Calculated properties

At the AM05 level, Pb<sub>5</sub>SrTe<sub>6</sub> in #12 (P = 4.5 GPa) shows a mean atomic volume of 31.4 Å3/atom.

According to PET-OMAD-S (machine-learned potential), AlSc<sub>5</sub>N<sub>6</sub> in #47 has a mean atomic volume of 10.7 Å3/atom.

According to DFT-PBEsol, AuCuRb<sub>2</sub>C<sub>4</sub> in #47 has a mean atomic volume of 25.3 Å3/atom.

At the DFT (LDA) level, H<sub>5</sub>NCl<sub>2</sub> in #44 shows a mean atomic volume of 12.4 Å3/atom.

At the HSE06+D3(BJ) level, HfSe<sub>2</sub>Cl<sub>2</sub> in #2 shows a mean atomic volume of 24.0 Å3/atom.

According to DFT-PBEsol, cristobalite-type PNO in #24 (-3% isotropic strain within the (010) plane) has a mean atomic volume of 11.9 Å3/atom.

According to DFT-PBEsol, Zn<sub>3</sub>Mg<sub>2</sub>Te<sub>5</sub> in #119 has a mean atomic volume of 30.0 Å3/atom.

At the r2SCAN+D3(BJ)-ATM level, TiZrS<sub>6</sub> in #6 shows a mean atomic volume of 19.8 Å3/atom.

According to r2SCAN-L, AlInN<sub>2</sub> in #26 (-0.8% isotropic strain within the (010) plane) has a mean atomic volume of 12.7 Å3/atom.

According to PET-OMAD-S (machine-learned potential), Mg<sub>2</sub>STe in #156 (+2.25% isotropic strain within the (0001) plane) has a mean atomic volume of 28.1 Å3/atom.

At the r2SCAN+D3(BJ) level, VZrAs<sub>2</sub> in #186 (remark: not the ground state) shows a mean atomic volume of 18.6 Å3/atom.

At the DFT (LDA) level, In<sub>2</sub>Rh in #225 shows a mean atomic volume of 20.1 Å3/atom.